First-principles data

formula, system, method, remark, activation barrier (from the adsorbed state) [eV], transition-state energy (relative to the separated reactants) [eV]
dried a-SiO2 substrate with strained Si exposed at the surface and free OH at 1.4 groups/nm², "reaction O-H* + HfCl4 → O-HfCl3* + HCl, 1.45 nm² cell", rev-vdW-DF2//r2SCAN+rVV10, r2SCAN+rVV10 missed its lab check on barriers; a lower path may exist; one patch of a glass that a learned potential made; the slab has a lower form, 0.79, -0.21